First-principles data

Calculations on a vacuum-separated Hf$_{0.5}$Zr$_{0.5}$O$_{2}$ (010) slab containing 6 cation planes and constructed from the non-centrosymmetric orthorhombic structure (space group Pca2_1) (polar axis along c, Hf and Zr occupying alternate planes, 2×1 surface supercell, bare, 2 Y dopant(s) on Hf sites + 1 O vacancy per 53 Å², dopants in the central layers of the film) with one-shot HSE06 on r2SCAN+rVV10 orbitals and geometries (remark: not checked against measurements; includes a rearrangement of a face) yield a dissolution energy of bixbyite Y$_{2}$O$_{3}$ with displaced host cations forming monoclinic HfO$_{2}$ of -0.142 eV per Y.